Simulation summary

harmonic transition-state theory on optB88-vdW//rev-vdW-DF2 run on dissociation of adsorbed Ru(cyclo[C(CHCH3)CHCHCHCH]) into Ru* and cyclo[C(CHCH3)CHCHCHCH]* on Ru(10-11) (remark: the same calculation in rev-vdW-DF2 missed its lab check on barriers; an adsorbate's ring lies on the surface, and has nearly left its metal) finished: lg(k_fwd/s⁻¹) at 200 °C = 9.4, lg(k_fwd/s⁻¹) at 300 °C = 10.0, lg(k_fwd/s⁻¹) at 400 °C = 10.4
harmonic transition-state theory on r2SCAN+rVV10//rev-vdW-DF2 run on dissociation of adsorbed CH3OH into adsorbed CH3O and H on Rh(111) with 1.9 preadsorbed Cp ligands per nm², surface cell area 1.57 nm² (remark: the same calculation in rev-vdW-DF2 missed its lab check on clean surfaces' barriers; the slab's lower magnetic state isn't used) finished: lg(k_fwd/s⁻¹) at 200 °C = 6.8, lg(k_fwd/s⁻¹) at 300 °C = 7.7, lg(k_fwd/s⁻¹) at 400 °C = 8.3, log10 of the reverse rate constant in s⁻¹ at 300 °C, per site at unit coverages = 5.6
harmonic transition-state theory on RPBE//rev-vdW-DF2 run on H2(ads) → 2 H(ads) on Cp-covered Ir(111) (2.5 Cp nm⁻²), surface cell area 1.61 nm² (remark: the saddle is mainly another motion than the bond's breaking) finished: lg(k_fwd/s⁻¹) at 200 °C = 7.9, lg(k_fwd/s⁻¹) at 300 °C = 8.6, lg(k_fwd/s⁻¹) at 400 °C = 9.0, log10 of the reverse rate constant in s⁻¹ at 300 °C, per site at unit coverages = 5.5, log10 of the unblocked reaction probability per gas-surface encounter at 300 °C (no blocking by the layer) = -4.7